monoclinic SnSi2Ge3 (space group Cm), neutral Sn self-interstitial (Sn_i), 36 atoms per supercell, pure elements as reference by r2SCAN meta-GGA (remark: doubtful) -> E_f 3.9 eV
Zr3Ti2Si3 (space group P63/mcm), neutral B interstitial, 32-atom cell, from the pure elements by r2SCAN meta-GGA -> E_f -0.7 eV
ordered AlTe0.5Se0.5, neutral Te-site vacancy (V_Te) in a sheet, 36 atoms per supercell, pure elements as reference by PBE+D3(BJ) (remark: doubtful: it includes the strain energy of another functional's geometry) -> E_f 1.9 eV
BaSrTiO4 (space group I4mm), neutral O vacancy (site 1 of 3), 35-atom cell, from the pure elements by DFT (PBEsol) -> E_f 5.3 eV
monoclinic ordered In0.4Ga0.2Al0.4As (space group Cm), neutral As-site vacancy (V_As) (next to 3 Al and 1 In), 30 atoms per supercell, pure elements as reference by DFT (PBEsol) (remark: doubtful) -> E_f 3.4 eV
monoclinic ordered W0.375Mo0.625N (space group Pm), neutral O interstitial (O_i), 32 atoms per supercell, pure elements as reference by DFT-LDA -> E_f 2.6 eV
rhombohedral TlNaO2 (space group R-3m), neutral Cu interstitial (Cu_i), 28 atoms per supercell, pure elements as reference by DFT (PBE) -> E_f 2.0 eV
orthorhombic ReMoS2Te2 (space group Imm2), neutral Te self-interstitial (Te_i), 24 atoms per supercell, pure elements as reference by TPSS (remark: doubtful: it includes the strain energy of another functional's geometry) -> E_f 3.6 eV
orthorhombic ordered Si0.5Ge0.5 (space group Pmma), neutral Si-site vacancy (V_Si), supercell of 32 atoms, under silicon-rich conditions by DFT (PBEsol) -> E_f 3.1 eV
orthorhombic ordered BiOCl0.75Br0.25 (space group Amm2), neutral Br self-interstitial (Br_i), 24 atoms per supercell, pure elements as reference by PET-OMat-S (machine-learned potential) -> E_f 1.6 eV
monoclinic ordered CuGa0.5Al0.5O2 (space group C2/m), neutral O-site vacancy (V_O) (next to 3 Al and 1 Cu), +2.4% biaxial (10-10) strain, 32-atom supercell, elemental reference states by r2SCAN meta-GGA (remark: doubtful: it includes the strain energy of another functional's geometry) -> E_f 6.3 eV
Cd2InGa3O8 (space group R-3m), neutral Ga-on-Cd antisite, 28-atom cell, from the pure elements by DFT (PBE) (remark: doubtful: the cell, or its vacuum, may be too small for this result) -> E_f -0.5 eV
trigonal InBSbAs (space group P3m1), neutral Sb antisite on the As site (Sb_As), 36 atoms per supercell, pure elements as reference by DFT (PBE) -> E_f 1.0 eV
trigonal Ge2As2Te5 (space group P-3m1), neutral Te-site vacancy (V_Te) (next to 3 As), 36 atoms per supercell, pure elements as reference by SevenNet-l3i5 (machine-learned potential) (remark: doubtful: it includes the strain energy of another functional's geometry) -> E_f 1.1 eV
Re3As2S3 (space group P-62m), neutral S-on-Re antisite, 24-atom cell, from the pure elements by PET-OMAD-S (machine-learned potential) -> E_f 0.5 eV
rhombohedral Zr5C2N3 (space group R-3m), neutral C antisite on the N site (C_N) (site 2 of 2), 40 atoms per supercell, pure elements as reference by PET-OMat-S (machine-learned potential) -> E_f 1.6 eV
trigonal Sc5YN6 (space group P-3m1), neutral N-site vacancy (V_N) (site 2 of 3), 36 atoms per supercell, pure elements as reference by DFT (PBEsol) -> E_f 3.2 eV
rhombohedral PtMgO2 (space group R-3m), neutral Pt antisite on the Mg site (Pt_Mg), 28 atoms per supercell, pure elements as reference by DFT (PBEsol) (remark: doubtful: it includes the strain energy of another functional's geometry) -> E_f 3.0 eV
trigonal ordered Sn0.2Si0.8C (space group P3m1), neutral C-site vacancy (V_C) (site 2 of 5), 40 atoms per supercell, pure elements as reference by DFT-LDA (remark: doubtful: it includes the strain energy of another functional's geometry) -> E_f 3.8 eV
trigonal Al3Ga2InP6 (space group P31m), neutral Al-site vacancy (V_Al), 36 atoms per supercell, pure elements as reference by WC (remark: doubtful: it includes the strain energy of another functional's geometry) -> E_f 5.1 eV
rhombohedral Al2BiScO6 (space group R3), neutral Al-site vacancy (V_Al) (site 2 of 2), 40 atoms per supercell, pure elements as reference by LAK (remark: doubtful: it includes the strain energy of another functional's geometry) -> E_f 10.3 eV
trigonal MoTa5N6 (space group P-31m), neutral Mo antisite on the Ta site (Mo_Ta) (site 2 of 3), 36 atoms per supercell, pure elements as reference by DFT (PBE) -> E_f 1.0 eV
cubic NaI (space group Fm-3m), neutral I-site vacancy (V_I), supercell of 32 atoms, under sodium-rich conditions by r2SCAN meta-GGA -> E_f 0.8 eV
Si3C (space group P-4m2), neutral Si vacancy (next to 4 Si), 32-atom cell, Si-rich by r2SCAN meta-GGA (remark: doubtful: it includes the strain energy of another functional's geometry) -> E_f -0.5 eV
rhombohedral ordered ZnGa1.5Al0.5O4 (space group R-3m), neutral Al antisite on the Zn site (Al_Zn), 28 atoms per supercell, pure elements as reference by DFT (PBEsol) -> E_f -1.1 eV
sulvanite Cu3NbS4 (space group P-43m), neutral Nb vacancy, 32-atom cell, from the pure elements by PET-OMat-S (machine-learned potential) -> E_f 5.7 eV
TiTaAl2 (space group C2/m), neutral Ti vacancy (next to 8 Al, 2 Ta and 2 Ti), 36-atom cell, from the pure elements by DFT-LDA -> E_f 2.3 eV
rhombohedral ordered AlAs0.5Sb0.5 (space group R3m), neutral Sb antisite on the As site (Sb_As), 28 atoms per supercell, pure elements as reference by revTPSS (remark: doubtful: it includes the strain energy of another functional's geometry) -> E_f 0.5 eV
TaNbC2 (space group P-6m2), neutral Nb vacancy, 32-atom cell, from the pure elements by DFT (PBEsol) -> E_f 4.9 eV
zinc-blende GeC (space group F-43m), neutral Li interstitial (Li_i), supercell of 32 atoms, under carbon-rich conditions by r2SCAN meta-GGA (remark: doubtful) -> E_f 2.3 eV
trigonal MnZr6Te2 (space group P31m), neutral Mn antisite on the Zr site (Mn_Zr) (13-fold site), 27 atoms per supercell, pure elements as reference by DFT (PBE) -> E_f 1.5 eV
rhombohedral GeSb2S4 (space group R3m), neutral Sb-site vacancy (V_Sb) (site 2 of 2), 28 atoms per supercell, pure elements as reference by DFT-LDA (remark: doubtful: it includes the strain energy of another functional's geometry) -> E_f 1.2 eV